Computed values

## WC (space group P-6m2), Ga on C's site, rich limits set by the pure elements or spontaneous vacancies, ignoring other compounds
DFT-r2SCAN results
remark: not checked against measurements
solution energy (W-rich, Ga from bulk Ga): 5.55 eV
solution energy (C-rich, Ga from bulk Ga): 6.01 eV

## nonpolar orthorhombic Pbcn polymorph of HfO₂ at cation fractions of 6.25% Y and 6.25% Ta, lattice-matched to the polar phase's (001) plane under 0% biaxial strain, own minimum-energy orientation, cation disorder from a single Hf₂₈Y₂Ta₂O₆₄ SQS
HSE06 on r2SCAN+rVV10 geometries results
remark: not checked against measurements
theoretical band gap (counting any defect levels): 5.8 eV

## fluorinated rutile SnO₂(110) (9.3 F/nm²), top Sn atom (originally bonded to 5 O and 1 F) carrying 1 TMEDA (TMEDA = tetramethylethylenediamine), 1.29 nm² surface cell
r2SCAN+rVV10 results
remark: a state may be metastable; its electronic state is in doubt; sensitive to the slab's thickness
Bader charge of the Sn atom: 2.49 e
total Bader charge of the ligands: 0.73 e
outward displacement of the Sn atom: 0.08 Å
length of the Sn atom's shortest bond to the surface: 2.04 Å
number of the Sn atom's remaining bonds to the surface: 5

## the aqueous conversion of [Ce(C2H4NO2)2(OH)(H2O)3] (dodecahedral, doublet, ligand bound by 2 amine N and 2 carboxyl O) to [Ce(C2H4NO2)2(OH)(H2O)3] (pentagonal bipyramidal, doublet, ligand bound by 1 amine N and 2 carboxyl O), ligand, in any protonation state: glycinate
ωB97M-V/SMD//B3LYP-D4 with 12 explicit outer waters and a learned potential's vibrations results
remark: not checked against measurements; unsure by about 10 kJ/mol
standard Gibbs energy change at 25 °C: 13.0 kJ/mol

## monoclinic-phase (001) HfO₂ on top of a-SiO₂, O atom (bonded to 4 Hf at 2.12 to 2.31 Å; 2.5 Å from the defect's centre; 5.2 Å into the monoclinic HfO2 from the interface) at an O vacancy (charge 0; 5.9 Å into the monoclinic HfO2 from the interface) in a stack
HSE06 ΔSCF results
remark: atoms' shifts narrowly missed their lab check; one small model of the interface
core-level O 1s binding-energy shift (relative to the mean line inside the monoclinic HfO2 without the defect): 0.40 eV

## subsurface hydrogen occupying an interstitial position in Al-terminated theta-CuAl₂(001), H: 1.4 at./nm², strongest-binding site 2.15–5 Å deep
rev-vdW-DF2 results
largest displacement of a host atom: 0.25 Å
strain energy of the host lattice: 0.26 eV

## amorphous SiO₂ with 4.1 OH/nm², band of the Si-O stretch of OH bonded to Si (mixed with the Si-O stretch of O bonded to Hf and Si; the higher in wavenumber of 2 such; one mode per cell) at the reacting site after the step O-H* + O-HfBr3* → (O)2HfBr2* + HBr (earlier: HfBr4 binds at O-H and loses Br as HBr), cell area 1.5 nm²
DFT-PBEsol results
remark: one small patch, and a learned potential made the glass; the product may have lower forms
mean length of the stretching bonds: 1.607 Å

## HfSi2 (space group Cmcm), free-standing 1.18 nm thick (110) film, 20 atomic layers, both faces Si-terminated and cut 0.38 Å above the next Si layer, 300 K, current along [001]
PBEsol + non-self-consistent spin-orbit coupling on rescaled r2SCAN geometries results
remark: not checked against measurements
ballistic conductance per width (Fermi level shifted by -0.2 eV): 4.87 G₀/nm
ballistic conductance per width (Fermi level shifted by -0.1 eV): 4.03 G₀/nm
ballistic conductance per width (Fermi level shifted by +0.1 eV): 5.00 G₀/nm
ballistic conductance per width (Fermi level shifted by +0.2 eV): 4.81 G₀/nm

## amorphous In-Ga oxide (In:Ga = 1:5), Ga atom (bonded to 5 O at 1.88 to 2.02 Å) (the lower in coupling of 2 such), defect-free, quenched sample 8
r2SCAN with semicore states results
remark: such values missed their lab check; a learned potential made the glass; the sign means little, as η is near 1
quadrupole coupling C_Q of ⁷¹Ga: 7.9 MHz

## boron monoarsenide (space group F4̄3m), antiphase boundary on (112), two-boundary supercell (inequivalent boundaries), periodic length 30 Å
DFT-r2SCAN results
remark: not checked against measurements
valence band edge relative to the perfect crystal's: 0.136 eV
conduction band edge relative to the perfect crystal's: -0.444 eV

## zinc-blende cadmium(II) telluride (space group F4̄3m), Na_Cd-V_Cd, defect charge of -1
DFT-r2SCAN results
Bader charge of Te (one atom 2.5 Å from the defect's centre): -0.39 e
Bader charge of Te (mean over 4 atoms 3.4 Å from the defect's centre): -0.67 e
Bader charge of Cd (mean over 2 atoms 3.9 Å from the defect's centre): 0.56 e
Bader charge of Te (one atom 4.2 Å from the defect's centre): -0.29 e
Bader charge of Te (one atom 4.5 Å from the defect's centre): -0.65 e
Bader charge of Te (one atom 4.7 Å from the defect's centre): -0.56 e

## amorphous phase of In-Ga-Zn-O with 2:3:1 cation stoichiometry, O atom (bonded to 2 In and 1 Ga; 2.70 Å from the defect) at an O vacancy with one H 5.5 Å away (charge +1; as H on metal; the missing O was bonded to 1 In and 2 Ga; the metals nearest to the vacant site are Ga at 1.8 Å, Ga at 2.1 Å, In at 2.3 Å, Ga at 2.8 Å and Ga at 3.3 Å)
HSE06 on r2SCAN geometries results
remark: such values missed their lab check; a learned potential made the glass
quadrupole coupling C_Q of ¹⁷O: 4.48 MHz